First-principles data

a-SiO<sub>2</sub> (4.1 OH/nm²), reaction (O)2SiH(NMe2)* + H2O → (O)2SiH(OH)* + HNMe2 (co-reactant's ligand exchange; following O-H* + SiH(NMe2)3 → O-SiH(NMe2)2* + HNMe2 and then O-H* + O-SiH(NMe2)2* → (O)2SiH(NMe2)* + HNMe2; the grafted Si is bonded to two O of the surface), in-plane supercell area of 1.45 nm² by transition-state theory on HSE06-D3(BJ)//r²SCAN+rVV10 with a CCSD(T) cluster correction (remark: r2SCAN+rVV10 missed its lab check on barriers; one patch of a glass that a learned potential made) => lg(r/s⁻¹) per vacant site for reaction from the gas phase at 100 °C and 1 Torr -3.3, lg(r/s⁻¹) per vacant site for reaction from the gas phase at 200 °C and 1 Torr -2.3, lg(r/s⁻¹) per vacant site for reaction from the gas phase at 300 °C and 1 Torr -1.7, lg(r/s⁻¹) per vacant site for reaction from the gas phase at 400 °C and 1 Torr -1.2, log10 k for the surface reaction of the adsorbed reactant (k in s⁻¹, 100 °C) 1.6, log10 k for the surface reaction of the adsorbed reactant (k in s⁻¹, 200 °C) 3.8